Computed values

Compound	Symmetry	Case	Theory	Remark	Result
CuAu-I ordered InGaAs2	P-4m2	Be on Ga's site next to Si on In's site, In and Ga in alternate (001) planes (the real alloy is mostly random), charge 0, C1 symmetry	RPBE at r2SCAN's lattice	-	Be–As separation averaged over 3 neighbours of the defect's beryllium atom (64-site supercell, single-k-point sampling) 2.294 Å; Si–As separation averaged over 4 neighbours of the defect's silicon atom (64-site supercell, single-k-point sampling) 2.423 Å
MoSi2	I4/mmm, #139	one F atom captured by the Mo monovacancy	r2SCAN+rVV10 on rescaled r2SCAN geometries	not checked against measurements	log₁₀ cv for 50% F trapping at 100 °C (cv in vacancies per host atom) -59.4; log₁₀ cv for 50% F trapping at 400 °C (cv in vacancies per host atom) -33.0; log₁₀ cv for 50% F trapping at 800 °C (cv in vacancies per host atom) -20.7
beryllium interstitial in amorphous W39Si23N38	-	relaxed from the largest voids, site-averaged	PBEsol on r2SCAN geometries	the same calculation in r2SCAN missed its lab check; a learned potential made the glass; the glass settled further at some sites; single hops understate the barrier to diffusion	smallest single-jump activation barrier 1.07 eV; solution energy at the transition state of the lowest-barrier hop (bulk Be reference) 0.17 eV
amorphous In-Ga-Zn oxide (In:Ga:Zn = 2:1:2)	-	O atom (bonded to 1 In, 1 Ga and 1 Zn at 1.79 to 2.14 Å), defect-free, quenched sample 7	r2SCAN with semicore states	such values missed their lab check; a learned potential made the glass; the sign means little, as η is near 1	nuclear quadrupole coupling constant C_Q of ¹⁷O 4.19 MHz